DFT results

Calculations on the reaction H$_{2}$O* + I* → HI* + OH* on Si-terminated CoSi$_{2}$(111) with optB88-vdW//rev-vdW-DF2 (remark: the same calculation in rev-vdW-DF2 missed its lab check; no saddle, and the path may rise further; the top lies below the separated reactants or products) yield a maximum energy along the proposed reaction path, relative to the separately adsorbed reactants of 0.54 eV.
With r²SCAN-D4//ωB97X-D3(BJ), we obtain for gaseous RuO3 (name: ruthenium trioxide) a vertical ionization energy of 10.76 eV.
Calculations on a C atom (in C6H6N; bonded to H and 2 C; one of 5 alike) of the adsorbed product of the step OH* + aniline → NHPh* + H2O on hydroxyl-covered anatase TiO$_{2}$(001) with a terminal OH density of 4.7 × 10¹⁴ cm⁻² (coverage 0.78 per nm²) with PBEsol ΔSCF on r²SCAN+rVV10 geometries (remark: the real surface's full reconstruction is left out; the product may have lower forms) yield a C 1s BE (vs. E$_{vac}$ of the adsorbate-free surface, one-point calibration to experiment) of 289.32 eV.
With ωB97X-D3(BJ), we obtain for gaseous AlFBr2⁺ (doublet, cation of: dibromofluoroaluminium) a mode 1 harmonic frequency (6 modes sorted low to high) of 125 cm^-1, a mode 2 harmonic frequency (6 modes sorted low to high) of 132 cm^-1, a mode 3 harmonic frequency (6 modes sorted low to high) of 168 cm^-1, a mode 4 harmonic frequency (6 modes sorted low to high) of 343 cm^-1, a mode 5 harmonic frequency (6 modes sorted low to high) of 364 cm^-1 and a mode 6 harmonic frequency (6 modes sorted low to high) of 982 cm^-1.